Simulation summary

## non-crystalline In-Ga oxide of metal composition In:Ga = 1:1, O atom (bonded to 1 In and 2 Ga; 3.01 Å from the defect) at interstitial H (charge -1; as H on metal; nearest metals In at 1.8 Å, In at 2.0 Å, Ga at 3.1 Å, Ga at 3.5 Å and Ga at 3.7 Å)
LAK on r2SCAN geometries results
remark: such values missed their lab check; a learned potential made the glass; usually not the lowest form at this charge
quadrupole coupling C_Q of ¹⁷O: 4.98 MHz

## amorphous In-Ga oxide (In:Ga = 2:1), O atom (bonded to 3 In at 2.06 to 2.15 Å), defect-free, quenched sample 6
r2SCAN results
remark: such values missed their lab check; a learned potential made the glass
quadrupole coupling C_Q of ¹⁷O: 3.73 MHz
field-gradient asymmetry η: 0.39

## non-crystalline Ga-Zn oxide of metal composition Ga:Zn = 5:1, O atom (bonded to 4 Ga at 1.96 to 2.15 Å), melt-quench model no. 3, without defects
r2SCAN results
remark: such values missed their lab check; a learned potential made the glass
quadrupole coupling C_Q of ¹⁷O: 1.86 MHz
field-gradient asymmetry η: 0.65

## amorphous In-Ga-Zn-O (In:Ga:Zn = 3:2:1), O atom (bonded to 3 In, 1 Ga and 1 Zn; 3.67 Å from the defect) at interstitial H (charge -1; as H on metal; nearest metals In at 1.8 Å, In at 2.2 Å, Zn at 2.8 Å, In at 3.2 Å and Ga at 3.4 Å)
HSE06 on r2SCAN geometries results
remark: such values missed their lab check; a learned potential made the glass; usually not the lowest form at this charge
quadrupole coupling C_Q of ¹⁷O: -2.83 MHz

## amorphous Ga-Zn oxide (Ga:Zn = 1:5), O atom (bonded to 4 Zn at 1.96 to 2.13 Å), defect-free, quenched sample 4
HSE06 on r2SCAN geometries results
remark: such values missed their lab check; a learned potential made the glass
quadrupole coupling C_Q of ¹⁷O: 2.30 MHz

## amorphous In-Ga-Zn-O (In:Ga:Zn = 10:1:1), O atom (bonded to 3 In and 1 Zn at 1.90 to 2.37 Å), melt-quench model no. 6, without defects
r2SCAN results
remark: such values missed their lab check; a learned potential made the glass
quadrupole coupling C_Q of ¹⁷O: -2.13 MHz
field-gradient asymmetry η: 0.32

## non-crystalline In-Ga oxide of metal composition In:Ga = 1:5, O atom (bonded to 4 Ga; 2.68 Å from the defect) at an O vacancy (charge 0; the missing O was bonded to 1 In and 2 Ga; nearest metals Ga at 1.4 Å, In at 2.0 Å, Ga at 2.7 Å, Ga at 2.9 Å and Ga at 3.3 Å)
r2SCAN results
remark: such values missed their lab check; a learned potential made the glass; the sign means little, as η is near 1
quadrupole coupling C_Q of ¹⁷O: -2.60 MHz
field-gradient asymmetry η: 0.97

## amorphous In-Ga-Zn-O (In:Ga:Zn = 2:1:3), O atom (bonded to 2 In and 1 Zn; 2.73 Å from the defect) at interstitial H (charge -1; as H on metal; nearest metals In at 1.9 Å, In at 2.5 Å, In at 2.5 Å, Zn at 2.5 Å and Ga at 2.7 Å)
HSE06 on r2SCAN geometries results
remark: such values missed their lab check; a learned potential made the glass; usually not the lowest form at this charge
quadrupole coupling C_Q of ¹⁷O: 4.95 MHz